First-principles data

HfO2: polar orthorhombic HfO2 with 2 H added, in charge state +2, structure 03d11a; our DFT code (PBEsol); energy from the start -0.51 eV
Ca-In compound CaIn (No. 221), (110) face; DFT-r2SCAN; work function 3.2 eV
defect pyrochlore TlTaO<sub>3</sub>; r2SCAN+rVV10; net moment 0.0 μB per atom
ThPt3Ge (P4mm); DFT-r2SCAN; energy of formation -1.0 eV per atom
SrPo(BO<sub>3</sub>)<sub>2</sub> (No. 148); r2SCAN+rVV10; energy of formation -2.4 eV per atom
Na2PdP2 (Cmcm); r2SCAN+rVV10; energy of formation -0.5 eV per atom
Ge in Si(001) under Br at Δμ = −0.7 eV; VASP (PBE); surface energy 1.02 J/m²; clearing potential -0.938 eV; mean surface stress -0.115 N/m; distance to a phase boundary 0.20 eV
Ti-V-Sn compound Ti<sub>3</sub>V<sub>2</sub>Sn<sub>3</sub> (No. 193); DFT-r2SCAN; net moment 0.0 μB per atom